Calculated properties

Within r²SCAN, trigonal Rh₃Mg₂Sc [P3̄m1, #164] is found to have a stiffness matrix element C11 of 226 GPa, a stiffness matrix element C12 of 94.4 GPa, a stiffness matrix element C13 of 88.3 GPa, a stiffness matrix element C33 of 232 GPa, a stiffness matrix element C44 of 62.6 GPa and a stiffness matrix element C14 of 4.5 GPa.

monoclinic Mo₅V₂ [C2/m, #12] was studied in r²SCAN, where its stiffness matrix element C44 equals 83.8 GPa, its stiffness matrix element C55 equals 106 GPa, its stiffness matrix element C66 equals 83.1 GPa, its stiffness matrix element C15 equals -34.2 GPa, its stiffness matrix element C25 equals -1.5 GPa and its stiffness matrix element C35 equals 33.7 GPa.

Within r²SCAN, rhombohedral InAuAg₂Sc₄ [R3̄m, #166] is found to have a stiffness matrix element C11 of 149 GPa, a stiffness matrix element C12 of 72.6 GPa, a stiffness matrix element C13 of 52.9 GPa, a stiffness matrix element C33 of 169 GPa, a stiffness matrix element C44 of 30.2 GPa and a stiffness matrix element C14 of -15.1 GPa.

orthorhombic In₅AuSc₆ [Cmmm, #65] was studied in r²SCAN, where its stiffness matrix element C11 equals 129 GPa, its stiffness matrix element C12 equals 30.1 GPa, its stiffness matrix element C13 equals 68.1 GPa, its stiffness matrix element C22 equals 129 GPa, its stiffness matrix element C23 equals 66.2 GPa and its stiffness matrix element C33 equals 109 GPa.

Within r2SCAN+rVV10, rhombohedral Zr₄InSe₈ [R3̄m, #166] is found to have a stiffness matrix element C11 of 98.2 GPa, a stiffness matrix element C12 of 17.5 GPa, a stiffness matrix element C13 of 2.2 GPa, a stiffness matrix element C33 of 20.7 GPa, a stiffness matrix element C44 of 15.2 GPa and a stiffness matrix element C14 of -5.6 GPa.

Y3IrPt2Sn3 [P-62m] was studied in r²SCAN, where its stiffness matrix element C11 equals 199 GPa, its stiffness matrix element C12 equals 74.0 GPa, its stiffness matrix element C13 equals 102 GPa, its stiffness matrix element C33 equals 152 GPa and its stiffness matrix element C44 equals 63.6 GPa.

monoclinic Ni₂Ca₃Si₄O₁₄ [C2/c, #15] was studied in r2SCAN+U, where its stiffness matrix element C44 equals 23.8 GPa, its stiffness matrix element C55 equals 65.9 GPa, its stiffness matrix element C66 equals 45.6 GPa, its stiffness matrix element C15 equals 6.6 GPa, its stiffness matrix element C25 equals 15.6 GPa and its stiffness matrix element C35 equals 2.7 GPa.

monoclinic RhCa₃Sr [Pm, #6] was studied in r²SCAN, where its stiffness matrix element C44 equals 14.0 GPa, its stiffness matrix element C55 equals 12.2 GPa, its stiffness matrix element C66 equals 10.5 GPa, its stiffness matrix element C15 equals 1.6 GPa, its stiffness matrix element C25 equals 0.2 GPa and its stiffness matrix element C35 equals 1.0 GPa.